{"formula": "one C atom replacing Si in the vicinity of the SiO2/4H-SiC(1-100) interface", "case": "distance to interface 1 = 1.3 Å, in a-SiO2, O coordination number 4", "xc": "HISS", "remark": "one site in one model; shallow levels aren't counted", "stable charge state q for all Fermi levels in the 4H-SiC gap [e]": 0.00}